First-principles data

crystal & space group & case & theory & remark & diffusion activation energy at the equilibrium vacancy concentration under Zr-rich conditions [eV] & diffusion activation energy at the equilibrium vacancy concentration under C-rich conditions [eV] \\
\hline
ZrC & Fm$\bar{3}$m, no. 225 & vacancy-mediated Rh diffusion, Zr-substitutional, in a pair with V_Zr, rich limits at Δμ$_{i}$ = 0 or zero vacancy formation energy, whichever is reached first, without other compounds & r²SCAN & this method missed its lab check; a lower path may be missing; diffusion in real samples may be far faster & 10.74 & 9.59 \\